DFT results

1. (110)-oriented SrPb2F6 surface in Immm, 10.1-Å-thick slab: r2SCAN+rVV10 electron affinity 1.97 eV
2. Cr2Te2BrI in Pmm2: HSE06+D3(BJ) (remark: doubtful: it includes the strain energy of another functional's geometry) energy of formation -0.85 eV/atom
3. Mo3VS6Se2 in P-6m2: rVV10 (remark: doubtful: the moment doesn't fit the electron count, so bands are partly filled on this k-mesh) density of states within about 0.4 eV of the Fermi level 0.127 states/eV per atom, spin polarisation near the Fermi level -10.36 %, largest spin moment on one atom 0.882 μB
4. Y2FeC2 in C2/m: r²SCAN largest spin moment on one atom 1.915 μB
5. HfZrVS6 in P312: HISS (remark: doubtful: the cells may be in different spin or electronic states, so their differences needn't come from the stated change) largest spin moment on one atom 1.732 μB
6. TaCrB4 in P6/mmm: HSE density of states within about 0.4 eV of the Fermi level 0.150 states/eV per atom, spin polarisation near the Fermi level 18.07 %, largest spin moment on one atom 2.801 μB
7. CrCoPt2 in P4/mmm: HISS (remark: doubtful) shear modulus (Hill average) 87.40 GPa, Young's modulus (Hill average) 222.1 GPa, elastic constant C11 244.6 GPa, elastic constant C12 145.4 GPa, elastic constant C13 112.3 GPa, elastic constant C33 229.2 GPa
8. NaTiS2, slab model of the (11-20) surface, ≈10 Å thick, Na → Ag substitution at the outermost Na sites: HSE12 computed band gap 0.00 eV
9. (0001)-oriented Co2GaGe2 surface in P-3m1, 14.1-Å-thick slab: MACE-MPA-0 (machine-learned potential) surface energy 0.98 J/m2
10. tetragonal perovskite SrHfO3, Pt-on-Hf substitution (Pt_Hf), 12.5% Pt doping: GW (G0W0@r2SCAN) computed widest gap near the Fermi level 4.303 eV, computed gap between filled and empty levels 4.303 eV; vs experiment: undoped SrHfO3 (cubic perovskite, Pm-3m): band gap = 6.1 eV
11. 4Hb-TaSe2 in P63/mmc, In-on-Ta substitution (In_Ta) (site 1 of 2), 1/16 substitution: HISS (remark: doubtful: the cells may differ in a second way, such as a distortion that only some of them made, so their differences needn't come from the stated change) density of states within about 0.4 eV of the Fermi level 0.352 states/eV per atom
12. PdSe2, slab model of the (11-20) surface, ≈8 Å thick, Pd → Sn substitution at the outermost Pd sites: r²SCAN computed band gap 0.00 eV
13. BeSnSb2, (110) film, about 11 Å thick (on the ordered crystal's own axes), with As for the outermost Sb: optB86b-vdW electron affinity 4.77 eV
14. TlSe-type InGaSe2, neutral interstitial He atom (He_i), pure-element reservoirs, 32-atom supercell: PET-OMAD-S (machine-learned potential) defect formation energy 0.81 eV
15. Ni5SbGe2S8 in I-4m2, distant dopant pair: r²SCAN lattice constant a 7.420 Å, lattice constant c 20.93 Å, shortest distance between the two Sb atoms 6.414 Å
16. (110)-oriented Pd4In3Al surface in P4/mmm, 11.1-Å-thick slab: r²SCAN surface energy 0.96 J/m2
17. Au5Ag4Al in P4/mmm: r²SCAN density of states within about 0.4 eV of the Fermi level 0.259 states/eV per atom
18. PbZnTe2 in P3m1, 2D slab, 1 monolayer: LDA (remark: doubtful) electron affinity 4.62 eV
19. (11-20)-oriented CsNaPH surface in P3m1, 10.2-Å-thick slab: HSE surface energy 0.30 J/m2
20. (10-10)-oriented SrPtZn surface in P-62m, 6.3-Å-thick slab: LDA work function 2.79 eV
21. Zr5Al2Sn in Fmmm, Hf-on-Zr substitution (Hf_Zr) (14-fold site), 1/20 substitution: HSE density of states within about 0.4 eV of the Fermi level 0.848 states/eV per atom
22. CoCuAl in F-43m, Zn-on-Cu substitution (Zn_Cu), 1/8 substitution: rMS-RPBEl density of states within about 0.4 eV of the Fermi level 0.787 states/eV per atom, spin polarisation near the Fermi level -43.23 %, largest spin moment on one atom 1.559 μB
23. (001)-oriented Ti3Cu2Al4 surface in C2/m, 20.3-Å-thick slab: GGA-PBEsol surface energy 1.83 J/m2
24. Y3RhAl3Sn2 in P31m, neutral Al-on-Y antisite defect (Al_Y), 27 atoms per supercell: r²SCAN density of states within about 0.4 eV of the Fermi level 0.350 states/eV per atom
25. Ga2Al in P4/mmm: r²SCAN volume 17.8 Å³/atom
26. AgZnInSe3 in Cm, Tl-on-In substitution (Tl_In), 1/6 substitution: r2SCAN0 computed widest gap near the Fermi level 1.742 eV, computed gap between filled and empty levels 1.742 eV
27. VHf4TaC6 in P1: GGA-PBEsol density of states within about 0.4 eV of the Fermi level 0.317 states/eV per atom
28. (101)-oriented BaCaGa surface in P4/nmm, 12.9-Å-thick slab: r²SCAN surface energy 0.52 J/m2
29. NiPd4Ag3 in Fmmm: MACE-MPA-0 (machine-learned potential) shear modulus (Hill average) 37.68 GPa, Young's modulus (Hill average) 102.4 GPa, highest zone-centre vibration of the computed cell 192.3 cm⁻¹, energy of mixing from Pd5Ag3 and Ni5Ag3 in the Fmmm structure -1.772 meV/atom, Poisson's ratio (Hill average) 0.359, longitudinal speed of sound in a polycrystal 4.021 km/s
30. TiSn2TaS8 in P2/m: r2SCAN+rVV10 (remark: doubtful) density of states within about 0.4 eV of the Fermi level 0.252 states/eV per atom
31. VPO4F in P-1: PBE0-1/3 (remark: doubtful) computed widest gap near the Fermi level 4.670 eV
32. (0001)-oriented hexagonal LaBr3 surface, 6.7-Å-thick slab: r²SCAN surface energy 0.37 J/m2